Calculated properties

## K3Ba2NpS6 in C2/m, no. 12
r²SCAN+rVV10 results
distance to the next valence band of its spin: 0.23 eV

## Cs2LaGdO4 in P-3m1, no. 164
HSE results
computed least direct gap: 4.25 eV

## KEu(CO3)2 in C2/c, no. 15, 151Eu Mössbauer spectrum
r²SCAN results
isomer shift against EuF3 (Eu): -0.1 mm/s

## Ba2AgZn3 in Cm, no. 8
r²SCAN results
mean Bader charge (Ba): 1.13 e
mean Bader charge (Ag): -0.78 e
mean Bader charge (Zn): -0.49 e

## ZrNbAu in P4/nmm
r²SCAN results
absorption of a small sphere in water (400 to 700 nm): 11 μm²/μm³
absorption of a small sphere in water (700 to 1350 nm): 5.4 μm²/μm³

## AgGa5Se4S4 in P-42m, no. 111
r²SCAN results
mean Bader basin volume (Ag): 23.7 Å³
mean Bader basin volume (Ga): 13.6 Å³
mean Bader basin volume (Se): 32.1 Å³
mean Bader basin volume (S): 27.3 Å³

## ZnGa4Al in C2/c, no. 15
r²SCAN results
nearest neighbours (Ga–Al): 2.68 Å
nearest neighbours (Ga–Ga): 2.68 Å
nearest neighbours (Zn–Ga): 2.68 Å

## La2Ni2Ge in C2/c, no. 15
r²SCAN results
volume: 20 Å³ per atom

## Ba3AlN3 in P21/c
r²SCAN results
gap slope with pressure: -18.0 meV/GPa
computed gap slope with log volume: 1.12 eV
computed least direct gap slope with log volume: 1.27 eV
hydrostatic bulk modulus: 61.8 GPa

## La4Au2O in Cmce, no. 64
r²SCAN results
resistivity times mean free path along worst axis: 56.4 ×10⁻¹⁶ Ω m²

## CaMgSn in P4/nmm, no. 129
r²SCAN results
elastic constant (C11): 96.1 GPa
elastic constant (C12): 7.9 GPa
elastic constant (C13): 25.0 GPa
elastic constant (C33): 79.8 GPa
elastic constant (C44): 31.7 GPa
elastic constant (C66): 28.0 GPa

## ZnPdF4 in C2/c, no. 15
r²SCAN results
elastic constant (C46): -0.3 GPa

## Rb2Pu3ZrO12 in R-3
r²SCAN+U results
magnetisation: 0.21 T

## C13H12N4O2S2 in P-1, no. 2
r²SCAN+rVV10 results
computed least direct gap: 3.07 eV

## Li2TlCrBr6 in R3, no. 146
r²SCAN+U+rVV10 results
volume: 27 Å³ per atom

## Nd5Tc2O12 in C2/m, no. 12
r²SCAN results
electron mass (at 5° from a): 14 m_e
electron mass (along b): 15 m_e
electron mass (at 5° from the normal to the ab plane): 44 m_e